First-principles data

- TaW2ReSe8 in Pmm2, #25, -1.6% uniaxial strain parallel to [001]: GGA-PBE (remark: doubtful) largest single-site spin moment (m_max) 0.000 μB
- Ga3AlPAs3 in R3m, +2% biaxial strain in the (0001) plane: GGA-PBEsol volume 22.8 A^3/atom
- PbSrTi2O6 in Fm-3m, #225: GGA-PBE (remark: doubtful: it includes the strain energy of another functional's geometry) ΔHf -2.70 eV/atom
- Sb2S3, sheet, on the lattice of Sb2Se3: PBE+D3(BJ) E_vac − E_CBM 4.74 eV
- thortveitite-type zinc pyrovanadate, under 3 GPa pressure: GGA-PBE electron effective mass m* 1.34 m_e
- Ga2SeS, free-standing 2D crystal: GGA-PBE hole effective mass (harmonic mean over directions) 3.115 m_e
- CoNiSn4 in R-3m, #166: DFT-LDA theoretical density 8.698 g/cm^3, nearest-neighbor distance averaged over all atoms 2.623 angstrom, unit cell dimension a 4.305 angstrom, c-axis lattice parameter 21.14 angstrom, mean radius of the first coordination shell around the tin site 2.806 angstrom
- GaBAsSb in Pmm2, #25: GGA-PBE (remark: without LO-TO splitting) maximum zone-center phonon frequency (no LO-TO splitting) 546 cm⁻¹